DFT results

[vdW-DF] tetragonal YAu5 in P4/mmm, no. 123: volume = 21 Å³/atom
[BEEF-vdW] orthorhombic TlInZnSiTe4 in I222, no. 23, uniaxially strained by +1.5% along [100] (remark: without LO-TO splitting): highest zone-center phonon frequency = 329 cm-1
[HSE06 hybrid DFT] La3Ni2 in Fmmm: calculated band gap = 0.0 eV
[DFT (PBEsol)] monoclinic CsAuS3 in C2/c, no. 15: bulk modulus = 13 GPa
[HSE06 hybrid DFT] monoclinic Ba6Sn2PbGe3 in C2, no. 5: formation energy = -0.7 eV/atom
[BEEF-vdW] Ta2Nb3CN4 in P-6m2: formation energy = -0.9 eV/atom
[PBEsol+DMFT] orthorhombic La4NiIn3 in Pmm2, no. 25: calculated band gap = 0.0 eV
[DFT (PBEsol)] tetragonal Y2HfP3 in I4/mmm, no. 139: volume = 20 Å³/atom
[r2SCAN meta-GGA] monoclinic Ag3ZrF7 in Cm, no. 8, keeping the Ag3TiF7 lattice: mean distance to the nearest neighbour = 2.123 Å, mean distance from the Zr site to its 7 nearest neighbours = 2.057 Å
[r2SCAN meta-GGA] Ti2Ru in P-3m1: density of states within about 0.2 eV of the Fermi level = 0.612 states/eV per atom, spin polarisation near the Fermi level = 6.84 %, largest spin moment on one atom = 1.288 μB, Drude plasma energy (mean over directions) = 4.054 eV, Drude plasma energy (in the basal plane) = 4.118 eV, Drude plasma energy (along c) = 3.923 eV
[HSE06 hybrid DFT] tetragonal ScRuCo2C in P4/mmm, no. 123, (001) in-plane biaxial strain of +1%: calculated band gap = 0.0 eV
[DFT-LDA] LaAuZn2Ga in I-4m2: density of states within about 0.2 eV of the Fermi level = 0.716 states/eV per atom
[PET-OMat-S (machine-learned potential)] monoclinic ordered Ga0.5Al0.25In0.25As0.75Sb0.25 in Cm, no. 8, (100) in-plane biaxial strain of +2%: volume = 27 Å³/atom
[DFT (PBEsol)] trigonal GaSbNP in P3m1, no. 156 (remark: without LO-TO splitting): highest zone-center phonon frequency = 556 cm-1
[r2SCAN meta-GGA] rhombohedral ordered Ga0.75Al0.25As0.5Sb0.5 in R3m, no. 160: volume = 26 Å³/atom
[r²SCAN+D3(BJ)] HgBe5S3Se3 in P3m1: volume = 17 Å³/atom